Calculated properties

[HSE] near-interface V_Ga, fully strained (pseudomorphic) Al0.5Ga0.5N on GaN(0001), in Al0.5Ga0.5N, 1.0 Å from interface 2 (GaN (000-1), N face, against Al0.5Ga0.5N), 4 N neighbours (remark: one site in one model; a metastable level; the defect moves or rebonds away from this site; this method missed its lab check): thermodynamic charge-state transition energy (+3/+2) from the valence band top of GaN = 0.94 eV, trap depth below the GaN conduction band edge, +3/+2 transition = 2.27 eV, thermodynamic charge-state transition energy (+3/+2) from the valence band top of Al0.5Ga0.5N = 1.31 eV, trap depth below the Al0.5Ga0.5N conduction band edge, +3/+2 transition = 2.84 eV
[RPBE on r2SCAN geometries] N1 V1 in P-6m2, vacancy-mediated migration of tin, occupying the N lattice site, associated with a missing N atom (remark: not checked against measurements; a structure wasn't relaxed in its final electronic state): E_b(solute–vacancy), with E_b > 0 for attraction = 0.79 eV
[r2SCAN+rVV10] substrate-free HfO2 film 8 cation layers thick, cut parallel to the (112) plane of the tetragonal P42/nmc crystal, HCl adsorbed on both surfaces at 3 per 36 Å² each, indexed to lattice parameters 3.6, 3.6 and 5.2 Å (remark: not checked against measurements; it may have no barrier to the lower form; sensitive to the arrangement of H; only metastable): avg. bond length of OH bound to 3 cations (lower-E_vac face) = 2.25 Å, mean net charge per OH from Bader analysis (bound to 3 cations, lower-vacuum-level face) = -0.69 e, average bond length of H2O bonded to 1 cation on the surface with the lower vacuum level = 2.20 Å, mean Bader charge on H2O coordinated to 1 cation on the lower-vacuum-level side = -0.01 e
[r2SCAN+rVV10//rev-vdW-DF2] the reaction IrCl(CO)3* + B* → Ir(CO)3* + BCl* on Ir(111) precovered with 21.3 B per nm², 1.03 nm² cell (remark: the same calculation in rev-vdW-DF2 missed its lab check on clean surfaces' barriers; the search may have missed a lower arrangement of the layer): transition-state energy relative to that on the clean surface, both referenced to the gas phase = 2.26 eV
[r2SCAN+rVV10] Mo(110) with no preadsorbed species, band of the antisymmetric C-H stretch of CH3 bonded to O (2 modes per cell) at the reacting site before the step OMe* → O* + CH3* (earlier: OMe is adsorbed alone), cell covering 1.1 square nanometres: mean length of the bonds involved in the stretch = 1.093 Å, bond-parallel Cartesian force constant k_∥ between the two bonded atoms = 30.0 eV/Å²
[ωB97X-D3(BJ)] the gas-phase reaction Hf(MeCp)2(CH3)2 + SiF(OH)(OSiH3)2 → Hf(OSiF(OSiH3)2)(MeCp)2(CH3) + CH4, second reactant: a molecular model of a silanol beside a fluoride; surface modeled: silica: length of the new hafnium–oxygen bond in the first reaction product = 1.99 Å, first-product Mayer bond order for the newly created Hf–O bond = 0.84, Hirshfeld stockholder charge on the first product's hafnium atom = 0.58 e, H–C internuclear separation for the new bond in the second-listed product = 1.10 Å, Mayer bond order between the newly bonded H and C atoms in the second product = 1.00
[LAK on r2SCAN geometries] heavily rhenium-doped β-Ga2O3 (C2/m) with dopants occupying 8.33% of the gallium sites (3.2×10²¹ atoms/cm³), periodic supercell, dopant charge state q = 0, site next to 6 O, undoped r2SCAN cell parameters, SOC not included (remark: the same calculation in HSE06 missed its lab check; dopant states pin the Fermi level, so the carrier count is an estimate): calculated E_g(doped) − E_g(undoped), taken between host-like band edges = 0.254 eV
[PBE0-D3(BJ)//ωB97X-D3(BJ)] the gas-phase dissociative ionization e⁻ + As(OH)(OiPr)2 → As(OH)(OiPr) + OiPr⁺ (rearranged) + 2 e⁻ (remark: not checked against measurements): thermochemical threshold E_th(0 K) = 8.93 eV
[DLPNO-CCSD(T)/CBS//B3LYP-D4 plus ωB97M-V/SMD solvation] Ge–Si scission in SiGe by F⁻(aq) with NH4⁺(aq) (cluster model: GeH3-SiH3), explicit solvation by 3 extra waters, 1 molar etchant in preassociated form, direct channel, not via an adduct (remark: this method missed its lab check; the change with temperature is unreliable; rough, as its top isn't a saddle; ωB97M-V's barriers for Ge and SiGe are far above those from measured etch rates): log₁₀(k_TST/s⁻¹) per bond (80 °C, [preassociated etchant] = 1 M) = -14.6
[PBEsol on HSE06 geometries] Al1 N1, substitutional beryllium on the aluminum site complexed with substitutional germanium on the aluminum site (Be_Al–Ge_Al), charge +1, spin 1/2, about C1 symmetry, nucleus: N with 4 Al at 1.89 to 1.90 Å, 2.88 Å from the atom with the most spin: isotropic ¹⁴N hfcc = 2.50 MHz, ¹⁴N dipolar HFCC A_dip (A∥ = A_iso + 2A_dip) = 3.00 MHz, ¹⁴N NQCC = 0.30 MHz, spin density integrated over the atom's Voronoi cell = 0.057 electrons
[RPBE ΔSCF on r2SCAN+rVV10 geometries] bare (0001)-oriented ruthenium surface, surface Ru atom (bonded to 9 Ru, and to I of the adsorbate; level with the adsorbate-free surface's top heavy atom; one of 8 alike) beside intact adsorbed TiI4, θ = 0.99 nm⁻² (remark: its lab check passed, but had no case like this; partly dissociated, with a bond stretched by over 18%; at best metastable, as a reacted form is lower): Ru 3d5/2 binding energy (referenced to the Fermi level, calibrated to one measured line) = 279.66 eV, Ru 3d5/2 CLS relative to the substrate component = -0.34 eV
[r²SCAN] a Si vacancy near the interface of SiO2 on 4H-SiC(1-100), 3.7 Å into the 4H-SiC from interface 1, at a site bonded to 4 C (remark: one site in one model; the same calculation in HSE06 missed its lab check): U_eff = E(q+1) + E(q−1) − 2E(q) at q = -2 = 0.62 eV, U_eff = E(q+1) + E(q−1) − 2E(q) at q = -3 = 0.45 eV
[HSE] alpha-Al2O3, tantalum interstitial (Ta_i), charge 0, spin 1/2, about C1 symmetry, nucleus: Al with 5 O at 1.79 to 2.05 Å, 2.31 Å from the atom with the most spin: ²⁷Al quadrupolar coupling constant = -14.4 MHz, EFG asymmetry parameter η = 0.18, spin density integrated over the atom's Voronoi cell = 0.008 electrons, s contribution to the site's PAW-sphere spin magnetisation = -0.004 electrons, atomic p spin population ρ_p (PAW sphere) = -0.002 electrons, atomic d spin population ρ_d (PAW sphere) = 0.003 electrons
[ωB97X-D3(BJ)] transition state of the gas-phase ligand exchange SiH(CH3)2(N(CH3)2) + SiH4 → SiH2(CH3)(N(CH3)2) + SiH3CH3, reaction path with 2S+1 = 1: Si-C distance (breaking bond) = 2.16 Å, Mayer bond order of the scissile silicon–carbon bond = 0.56, Si-H distance (breaking bond) = 1.65 Å, Mayer bond order of the scissile silicon–hydrogen bond = 0.45, Si-H distance (forming bond) = 1.68 Å, Mayer bond order of the forming Si-H bond = 0.38
[HSE06 on r2SCAN geometries] amorphous mixed oxide of indium, gallium and zinc in the atomic proportions 2:1:2, Zn atom (bonded to 4 O; to 5 O without the defect; 3.99 Å from the defect) at an O vacancy holding two H (charge 0; as two H on metals; the missing O was bonded to 2 In and 1 Zn; nearest metals Zn at 2.0 Å, In at 2.1 Å, Zn at 2.9 Å, In at 3.1 Å and Zn at 3.4 Å) (remark: such values missed their lab check; a learned potential made the glass; includes a lasting rearrangement of the glass): ⁶⁷Zn quadrupole coupling C_Q (eQV_zz/h) = -26.1 MHz
[HISS] amorphous In-Ga-O (In:Ga = 1:5) containing one interstitial O2 molecule, located by a void, where at net charge 0 it sits as triplet molecular O2, one end forming a 2.55 Å In–O bond and the other O free of metal bonds (remark: a learned potential made the glass; not checked against measurements, and a related check on crystals missed; one site in one model; includes a lasting rearrangement of the glass): effective Hubbard correlation energy U of the defect = 0.36 eV
[DD-PBE0 on HSE06 geometries] 4H-SiC in P63mc, substitutional magnesium on the silicon site complexed with the fluorine interstitial (Mg_Si–F_i), 4H polytype, charge 0, spin 1/2, on the quasi-cubic site of Si, about Cs symmetry, nucleus: C with 4 Si at 1.87 to 1.90 Å, 2.8 Å from the atom with the most spin, mean of 2 alike: isotropic HFCC for ¹³C = 11.7 MHz, b(¹³C) (where A∥ = a + 2b) = 5.73 MHz, spin density integrated over the atom's Voronoi cell = 0.049 electrons
[r2SCAN molecular dynamics] a-SiO2 bearing 4.1 Si–CH3 groups per nm², one impact of a neutral 25 eV Kr atom, incident along the normal, aimed at a point 0.1 Å from the highest Si atom, on a line that passes 1.28 Å from H 1.7 Å above the top and 1.40 Å from C 0.8 Å above the top, slab at 0 K, at the moment of the greatest force on the projectile (remark: the total energy wasn't well conserved; one trajectory, not a mean; a learned potential made the glass): E_kin of the projectile = 7.46 eV
[HSE06//r2SCAN+rVV10] initially bare rutile GeO2(110), after adsorbing 2.8 HCl per nm², 1.07 nm² cell (remark: sensitive to the slab's thickness): valence band edge of the top half of the slab, referenced to the vacuum level = -9.08 eV, lowest empty level of the top half of the slab, measured from vacuum = -4.64 eV
[PBEsol on HSE06 geometries] Hf1 O4 Zr1 in Pc, substitutional carbon on the oxygen site complexed with substitutional magnesium on the hafnium site (C_O–Mg_Hf), polar orthorhombic phase, Hf and Zr in alternate (001) planes, charge +1, spin 1/2, on the O site with 2 Hf and 1 Zr at a mean 2.11 Å, about C1 symmetry, nucleus: O with 1 Mg at 2.03 Å, 2 Zr at 2.15 to 2.17 Å and 1 Hf at 2.22 Å, 3.22 Å from the atom with the most spin (remark: this charge is never the stable one): ¹⁷O hyperfine coupling (A_xx + A_yy + A_zz)/3 = -7.79 MHz, electron–nuclear dipolar coupling constant T for ¹⁷O (A∥ = A_iso + 2T) = -2.14 MHz, eQV_zz/h at the ¹⁷O nucleus = 1.30 MHz, spin density integrated over the atom's Voronoi cell = 0.021 electrons
[r²SCAN] bixbyite In2O3 in Ia-3, Sn on In's site next to a vacancy of In, in its lowest form at each charge (remark: not checked against measurements): V_rel (q = -2, E_F = VBM) = 3.0 Å^3, relaxation volume for q = -2, E_F at the CBM = -7.8 Å^3, lower bound over defect orientations of the formation energy change per unit tensile biaxial strain in the (001) plane, charge -2, Fermi level at VBM = -41 meV/%, (dE_f/dε_∥)_max over orientations, (001) biaxial strain, tension positive, q = -2, E_F = E_VBM = -16 meV/%, rate of change of the formation energy with uniaxial-stress tensile strain along [110], q = -2, Fermi energy at the valence band edge, lowest value over orientations = -49 meV/%, formation energy change per unit tensile strain under [110] uniaxial stress, highest value over orientations, q = -2, E_F at the valence band maximum = 24 meV/%
[PBEsol ΔSCF on HSE06 geometries] GaN with Si3N4 films on its polar faces, N atom (bonded to 2 Si at 1.73 to 1.75 Å and 1 Ga at 1.94 Å; 0.0 Å from the defect's centre; 1.2 Å into the amorphous Si3N4 from the interface at the Ga face (0001) of GaN) at an N dangling bond (backed by two Si and one Ga) (charge -1; 1.2 Å into the amorphous Si3N4 from the interface at the Ga face (0001) of GaN) in a stack (remark: atoms' shifts narrowly missed their lab check; one small model of the interface; includes this model's interface dipole): N 1s binding energy minus its average over interior sites of the GaN without the defect = -0.98 eV, initial-state (IS) core-level shift ΔE_IS of N 1s, with the mean binding energy inside the defect-free GaN taken as zero = -1.48 eV, N 1s CLS, final-state term (zero at the mean line inside defect-free GaN) = 0.50 eV
[PBE0-D3(BJ)/SMD//B3LYP-D4] the aqueous cleavage of the Ga-O bond of Ga(OH)2(H2O)-OGa(OH)2(H2O) (a cluster model of Ga2O3) by F⁻, 3 further explicit waters, etchant at 1 mol/L, a path on which the metal first binds the new group (remark: this method missed its lab check; the metal has fewer neighbors than in many solids, so may react far more easily than its film; the metal may hold too few waters; ωB97M-V's barriers on metals are below measured ones; forms with a further bridge, which can be much lower, were left out): base-10 logarithm of the per-bond Eyring rate in s⁻¹ at 25 °C and an etchant concentration of 1 mol L⁻¹ = 7.2
[PBEsol on HSE06 geometries] In1 P1, indium vacancy complexed with the hydrogen interstitial (V_In–H_i), charge -1, spin 1/2, about Cs symmetry, nucleus: H with 1 P at 1.42 Å, part of the defect, 3.41 Å from the atom with the most spin: isotropic hyperfine constant a of the ¹H nucleus = 0.30 MHz, ¹H anisotropic hyperfine constant b (A∥ = a + 2b) = 1.42 MHz, spin density integrated over the atom's Voronoi cell = 0.011 electrons